Simulation summary

[TASK] interstitial H near the interface of amorphous HfO2 on amorphous InGa3Zn2O8, 0.9 Å into the amorphous InGa3Zn2O8 from interface 1, bonded to 1 O at charge +1, bonded to 1 O at charge -1 (remark: one site in one model; one charge is only metastable; the glass itself may hold the carrier; includes a wider rearrangement of the stack; the H stays a proton, with its electrons on the stack's own atoms; the same calculation in HSE06 missed its lab check): E(+1/-1) − EV, with EV of amorphous InGa3Zn2O8 = 3.22 eV
[HSE06] S-decorated O vacancy near the interface of amorphous Al2O3 on amorphous InGa3Zn2O8, depth in a-InGa3Zn2O8 = 0.3 Å, relative to interface 1 (remark: one site in one model; includes a wider rearrangement of the stack; this method missed its lab check): E(+2/0) − EV, with EV of amorphous InGa3Zn2O8 = 1.73 eV